Simulation summary

PBEsol, on the structure from r²SCANh, of the electrons alone, at long wavelengths run on Lu2W3O12 [Pba2] finished: refractive index in PBEsol = 1.839, birefringence in PBEsol = 0.050
PBEsol, on the structure from r²SCAN+U, of the electrons alone, at long wavelengths run on Ti3Mn4Ge5O20 [P-1] finished: refractive index in PBEsol = 2.289, birefringence in PBEsol = 0.169